DFT results

| crystal | symmetry | method | average imaginary part of the interband relative permittivity (800–2500 nm) |
|---|---|---|---|
| monoclinic CaIrInSn | C2/m | DFT (r2SCAN) | 25 |
| tetragonal La2ZrPt4Ga3 | P-4m2 | DFT (r2SCAN) | 36 |
| monoclinic Y6Au2TeSe3 | C2/m | r2SCAN+rVV10 | 23 |
| orthorhombic TiNb3Al4 | Pmn2_1 | DFT (r2SCAN) | 38 |
| tetragonal LaPt2InSi | P4/nmm | DFT (r2SCAN) | 30 |
| orthorhombic LaPt2In | Amm2 | DFT (r2SCAN) | 29 |
| hexagonal La3RhPd2Sn3 | P-62m | DFT (r2SCAN) | 20 |
| tetragonal YRu4B4 | I4_1/acd | DFT (r2SCAN) | 29 |
| orthorhombic Cu3HfS4 | Amm2 | DFT (r2SCAN) | 4.6 |
| rhombohedral BaMg2Au4Al | R-3m | DFT (r2SCAN) | 35 |
| orthorhombic Cu5Au7Sn | Imm2 | DFT (r2SCAN) | 57 |
| CaYAg6 | Pm-3 | DFT (r2SCAN) | 13 |
| tetragonal V5Cr4Mn | P4/mmm | DFT (r2SCAN) | 18 |
| tetragonal ScNb2Ru3 | P4/mmm | DFT (r2SCAN) | 39 |
| trigonal Nb10Sn7 | P-31m | DFT (r2SCAN) | 42 |
| monoclinic Pd3PtB2 | Pm | DFT (r2SCAN) | 9.6 |